Calculated properties

SiC in P63mc, no. 186, primary C recoil, 4H, one of the inequivalent sites, 4 bonds to Si, 192-atom cell, T = 0 K, recoil ~3° off [0001], 68° off the vector to a bonded neighbor, impact parameter b = 0.2 Å for Si lying 3.1 Å ahead, E_PKA = 97.2 eV, single run
functional: r2SCAN
remark: not checked against measurements
stored energy of the relaxed damage: 17.90 eV

BN in F-43m, no. 216, primary N recoil, one simulation of a primary knock-on atom with 4 bonds to boron, 0 K cell of 184 atoms, launched with 32.6 eV roughly 3° off [111] and 68° from head-on toward a bonded neighbor, launch line passing 0.2 Å from the boron atom 4.7 Å ahead
functional: r2SCAN
remark: not checked against measurements
stored energy of the relaxed damage: 14.58 eV

Sb2Te3, primary Te recoil, tetradymite-type (R-3m), 3-fold Sb coordination of the PKA, 140 atoms, 0 K, r2SCAN+rVV10 lattice constants, PKA direction [0.93 -1 0.07 -0.01] in four-index hexagonal notation, 36° from the nearest PKA→neighbour bond vector, passing 1.8 Å from the Sb atom 2.4 Å along its path
functional: r2SCAN molecular dynamics
remark: not checked against measurements
stored energy of the relaxed damage for a recoil energy of 8.29 eV: 3.39 eV

ordered In0.5Ga0.5As, primary As recoil, CuAu-ordered zinc blende, PKA bonded to 2 Ga and 2 In, 144-atom supercell, 0 K, recoil along [0.53 -1 -0.79], 57° from the nearest bond direction, impact parameter 1.5 Å to the In atom 4.7 Å ahead, single trajectory at E_PKA = 11.9 eV
functional: r2SCAN
remark: not checked against measurements
stored energy of the relaxed damage: 6.18 eV

GaP in F-43m, no. 216, primary P recoil, one simulation of a primary knock-on atom with 4 bonds to gallium, 0 K cell of 144 atoms, launched with 13.1 eV roughly 3° off [100] and 52° from head-on toward a bonded neighbor, launch line passing 1.8 Å from the gallium atom 4.2 Å ahead
functional: RPBE on r2SCAN geometries
remark: not checked against measurements
stored energy of the relaxed damage: 7.14 eV

Al2O3, recoiling Al atom, corundum structure, bonded to 6 O, 190-atom cell at 0 K, kicked along [0.22 -0.47 0.25 1], 41° from pointing at a bonded neighbour, on a line that passes 0.7 Å from the Al atom 2.6 Å ahead, one trajectory after a recoil of 39.1 eV
functional: r2SCAN
remark: not checked against measurements
stored energy of the relaxed damage: 3.71 eV

HfO2, recoiling Hf atom, monoclinic baddeleyite structure, axes a < b < c, β = 99°, bonded to 7 O, 192-atom cell at 0 K, kicked about 3° off the line of one of its bonds, towards that neighbour, 3° from pointing at a bonded neighbour, 112° from the c axis, on a line that passes 0.2 Å from the O atom 2.0 Å ahead
functional: r2SCAN molecular dynamics
remark: not checked against measurements
stored energy of the relaxed damage for a recoil energy of 51.4 eV: 13.37 eV

InGaZnO4, primary O recoil, layered, ordered Ga/Zn sites, lattice constants b < a < c, 2 Ga + 2 Zn neighbours, 182 atoms, T = 0 K, PKA direction [0.73 1 0.09], 38° from the nearest bond direction, impact parameter 0.5 Å on the O atom 3.2 Å along the path, single run with E_PKA = 15.7 eV
functional: r2SCAN
remark: not checked against measurements
stored energy of the relaxed damage: 5.80 eV

Si2N2O, primary N recoil, Si2N2O-type structure (a > b > c), 3 Si neighbours, 200 atoms, 0 K, knock-on launched ≈3° from [100], 59° off the nearest bonded-neighbour direction, 1.1 Å impact parameter with the O atom 2.5 Å ahead, single 18.8 eV recoil
functional: PBEsol on r2SCAN geometries
remark: not checked against measurements
stored energy of the relaxed damage: 9.60 eV

AlAs in F-43m, no. 216, primary As recoil, 144-atom simulation box at 0 K, individual trajectory at recoil energy 46.9 eV, 4 bonded Al neighbours, impulse along [-0.08 -1 -0.75] at 33° to the direction towards one of them, As atom 4.0 Å forward along the recoil axis and 0.6 Å off it
functional: RPBE on r2SCAN geometries
remark: not checked against measurements
stored energy of the relaxed damage: 11.35 eV

Si3N4, primary N recoil, β-Si3N4 structure, on a threefold axis, 3-fold coordinated by Si, 182-atom supercell at 0 K, PKA direction about 3° off a bond axis, pointing toward that neighbour, 3° from the nearest bond direction, 87° from the c axis, impact parameter 0.1 Å with the Si atom 1.7 Å ahead
functional: r2SCAN molecular dynamics
remark: not checked against measurements
stored energy of the relaxed damage for a recoil energy of 51.4 eV: 6.24 eV
stored energy of the relaxed damage for a recoil energy of 56.3 eV: 20.72 eV
stored energy of the relaxed damage for a recoil energy of 61.6 eV: 20.37 eV

WSe2, primary Se recoil, 2H stacking, CN = 3 (W), N = 150 atoms, T = 0 K, lattice from r2SCAN+rVV10, recoil tilted ~3° from [000-1], 128° from the vector to a bonded atom, impact parameter b = 0.2 Å for the W 4.9 Å downrange
functional: r2SCAN molecular dynamics
remark: not checked against measurements
stored energy of the relaxed damage for a recoil energy of 51.4 eV: 9.10 eV